Task: estimate the DFT (PBEsol) result for the (100) surface of lanthanum palladium antimonide (LaPdSb$_{2}$) [P4/nmm, tetragonal] (9.0 Å film).
Answer: work function φ 3.78 eV

Task: estimate the hybrid DFT (HSE06) result for a slab cut parallel to the (111) plane of francium tungsten bromide Fr2WBr6 (ca. 12 Å thick, in the ordered crystal's own setting, outermost Br sites occupied by I).
Answer: work function φ 4.34 eV

Q: What does DFT (PBEsol) give for a slab model of the (110) surface of Ir-Ni-Cu-Al compound IrNiCuAl (about 8 Å thick, with Co for the outermost Al)?
A: The work function φ is 5.10 eV.

Task: estimate the DFT (r2SCAN) result for the (10-10) surface of Co-Cu-Sn compound CoCuSn$_{2}$ [P-3m1, trigonal] (10.3 Å film).
Answer: work function φ 4.38 eV

Task: estimate the hybrid DFT (HSE06) result for the (100) surface of LaCuAuGe2 [I-4m2] (4.3 Å film) (remark: doubtful).
Answer: work function φ 4.04 eV

Q: What does DFT (PBEsol) give for the (010) surface of Mg-Y-Au-In compound Mg$_{2}$Y$_{3}$Au$_{3}$In [Amm2, orthorhombic] (13.0 Å film)?
A: The work function φ is 3.49 eV.

Q: What does r2SCAN+rVV10 give for the (001) surface of TiTaO4 [P2/c] (7.5 Å film)?
A: The work function φ is 3.83 eV.

Q: What does HSE12s give for the (11-20) surface of scandium hafnium nitride (ScHfN$_{2}$) [R-3m, rhombohedral] (7.9 Å film)?
A: The work function φ is 2.61 eV.

Task: estimate the DFT (r2SCAN) result for the (100) surface of beryllium osmium silicide (BeOsSi) [I4mm, tetragonal] (8.9 Å film).
Answer: work function φ 4.52 eV

Q: What does WC give for the (100) surface of Nb-Mo compound NbMo [P4/nmm, tetragonal] (4.5 Å film)?
A: The work function φ is 4.46 eV.

Task: estimate the r2SCAN+SOC result for the (001) surface of palladium silver fluoride (PdAgF$_{4}$) [P2$_{1}$/c, monoclinic] (8.4 Å film).
Answer: work function φ 6.96 eV

Task: estimate the DFT (PBEsol) result for a slab model of the (001) surface of Ba-Sr-Zn compound Ba$_{2}$Sr$_{2}$Zn (about 13 Å thick (on the ordered crystal's own axes)).
Answer: work function φ 2.63 eV